Computed values

## bare, unpassivated (001) surface of the monoclinic polymorph of HfO2, Cl atom (in Cl3Si; bonded to Si, and to Hf of the surface) of reacted SiCl4 (split into Cl3Si (on Hf and O) and Cl (on Hf)), surface coverage 0.95 nm⁻²
PBEsol ΔSCF on r2SCAN+rVV10 geometries results
remark: its lab check passed, but had no case like this; the surface is metastable, as it has a lower form; includes a rearrangement of the slab; other products may be lower
core-level Cl 2p3/2 binding energy (from the vacuum level of the adsorbate-free surface, calibrated to one measured line): 205.96 eV